DFT results

Within LAK on r2SCAN geometries, a Zn atom (bonded to 4 O; 3.94 Å from the defect) at an O vacancy holding one H (charge -1; as H on metal; the missing O was bonded to 1 In, 1 Ga and 1 Zn; nearest metals Zn at 1.7 Å, Ga at 1.7 Å, In at 2.3 Å, In at 2.8 Å and Zn at 3.2 Å) in In-Ga-Zn oxide (amorphous, 2:1:3 metal atomic ratio) (remark: such values missed their lab check; a learned potential made the glass; it may ionize in a larger cell; metals trap two of the electrons, and in HSE06 such forms are almost never as stable as charge +1; the sign means little, as η is near 1) is found to have an electric quadrupole interaction constant C_Q(⁶⁷Zn) of 12.2 MHz.
A Zn atom (bonded to 4 O at 1.92 to 2.02 Å) (the higher in coupling of 2 such) in amorphous ternary oxide containing gallium and zinc in a mole ratio of 1 to 5 (no defects, quench #5) was studied in r²SCAN (remark: such values missed their lab check; a learned potential made the glass; the sign means little, as η is near 1), where its electric quadrupole interaction constant C_Q(⁶⁷Zn) equals 11.6 MHz and its quadrupole asymmetry parameter η equals 0.92.